First-principles data

At the r2SCAN shifted to the HSE06 gap level, Mn2AlCr3S8 in R-3m shows a refractive index extrapolated to infinite wavelength of 2.67, a high-frequency dielectric constant ε∞ of 7.13, an index of refraction at 589 nm of 2.93, a Δn(λ → ∞) of 0.014, a Δn(589 nm) of 0.009 and a direct absorption onset at α = 1 μm⁻¹ of 2.53 eV.
According to r²SCAN, Pd8Si2P in C2/m has an average QTAIM atomic volume of Pd of 15.6 Å^3, an average QTAIM atomic volume of Si of 10.1 Å^3 and an average QTAIM atomic volume of P of 12.9 Å^3.
At the r²SCAN level, CaYPdAu in Amm2 shows a Vzz(Pd) of 6.01 ×10²¹ V/m², an EFG asymmetry parameter η at the Pd site of 0.54, a magnitude of the Pd quadrupole coupling constant of 95.9 MHz and a max. NQR freq. (Pd) of 27.4 MHz.
At the r2SCAN+rVV10 level, Sr2ZnSnSe5 in Cmc21 shows an E_f of -1.36 eV atom⁻¹.